DFT results

HISS predicts that missing O atom with H added, near the boundary of amorphous HfO2 on amorphous Al2O3 (1.9 Å into the amorphous Al2O3 from interface 1) (remark: one site in one model; a metastable level in HSE06; the passivant doesn't stay bonded at the defect; the same calculation in HSE06 missed its lab check) has an E_t − E_v (+3/+2), a-HfO2 of 5.36 eV and an E_t − E_v (+2/+1), a-HfO2 of 1.67 eV.
HISS predicts that an O vacancy with added N near the interface of amorphous HfO2 on amorphous SiO2 (model 2) (1.0 Å into the amorphous HfO2 from interface 1) (remark: one site in one model; a metastable level in HSE06; includes a wider rearrangement of the stack; an unsure charge correction; the same calculation in HSE06 missed its lab check) has an E_t − E_v (+4/+3), a-HfO2 of 2.68 eV.